Calculated properties

## gas-phase protolysis Pt(MeCp)(CH3)3 + HI → Pt(CH3)3I + MeCpH, MeCpH: 1-methylcyclopentadiene
r2SCAN-D4//ωB97X-D3(BJ) results
remark: the same calculation in ωB97M-V missed its lab check on transition metals' reaction enthalpies
reaction enthalpy at 298 K: 2.9 kJ/mol

## OH-functionalized 4H-SiC(0001) with one group per top-layer Si atom, gain peak (mostly the antisymmetric deformation of CH3 bonded to Si; the lower in wavenumber of 2 such) in the infrared difference spectrum (after less before, reacting groups only, field normal to the surface, 20 cm-1 line width) of the step O-H* + SiMe3(NMe2) → O-SiMe3* + HNMe2, 1.0 nm² surface cell
r2SCAN+rVV10 results
remark: not checked against measurements; an idealized termination; the product may have lower forms
infrared intensity gained (per cell, as that of one line of the same height): 2.3 km/mol

## bare Ru(0001), reaction C2H5S* → C2H4 + SH* at a full inhibitor layer of ethanethiol (bound by EtSH → C2H5S* + ½ H2; 6.3 per nm²), 1.57 nm² cell
rev-vdW-DF2//r2SCAN+rVV10 results
remark: r2SCAN+rVV10 missed its lab check on layers' densities and losses
reaction energy (to the adsorbed products): 1.10 eV
reaction energy (to the separated products): 1.33 eV
desorption energy of the gaseous product: 0.23 eV

## 2H-MoSe2, Ru_i
r2SCAN+rVV10 results
remark: this charge state isn't settled
Bader charge of the Ru atom (defect charge +1): 0.36 e
Bader charge of the Ru atom (defect charge 0): 0.23 e

## the aqueous cleavage of the Si-O bond of Si(OSiH3)3-OH (a cluster model of SiO2) by HF with HCl, 3 further explicit waters, etchant at 1 mol/L, its parts already together, associative path
r2SCAN-D4/SMD//B3LYP-D4 results
remark: this method missed its lab check; the change with temperature is unreliable
log10 of the Eyring rate per bond in s⁻¹ (80 °C, 1 mol/L of preassociated etchant): 1.9

## dissociation of SiH2I2* into SiHI2* and H* on the Si-terminated HfSi(210) surface (lattice parameters b < c < a)
r2SCAN+rVV10//rev-vdW-DF2 results
remark: the same calculation in rev-vdW-DF2 missed its lab check; it probably has a faster way to split
activation barrier from the adsorbed reactant: 0.23 eV
energy of the transition state relative to the gas-phase reactant: -1.92 eV

## methylated amorphous SiO2 with 2.8 Si-CH3/nm² and 1.4 OH/nm² (model of SiOCH), MoCl5 adsorbed on a full inhibitor layer of butylphosphonic acid (bound by BuPO3H2 + OH* → PC4H10O3* + H2O; 0.7 per nm²), surface cell area 1.45 nm²
transition-state theory on rev-vdW-DF2//r2SCAN+rVV10 results
remark: not checked against measurements; one patch of a glass that a learned potential made; the slab may have a lower form; with estimated vibrations
Arrhenius activation energy of molecular desorption (400 °C): 1.28 eV
log10 of the rate constant of molecular desorption in s⁻¹ (250 °C): 5.4
log10 of the rate constant of molecular desorption in s⁻¹ (400 °C): 8.2
log10 of the rate constant of molecular desorption in s⁻¹ (550 °C): 9.9

## a-Si3N4 with 4.3 NH2/nm² and 4.3 NH/nm², bis(tert-butylimido)bis(dimethylamido)molybdenum adsorbed, surface cell area 2.33 nm²
transition-state theory on optB88-vdW//r2SCAN+rVV10 results
remark: not checked against measurements; one patch of a glass that a learned potential made; the slab has a lower form
Arrhenius activation energy of molecular desorption (250 °C): 1.19 eV
log10 of the rate constant of molecular desorption in s⁻¹ (150 °C): 4.8
log10 of the rate constant of molecular desorption in s⁻¹ (250 °C): 7.5
log10 of the rate constant of molecular desorption in s⁻¹ (350 °C): 9.3
log10 of the rate constant of molecular desorption in s⁻¹ (450 °C): 10.6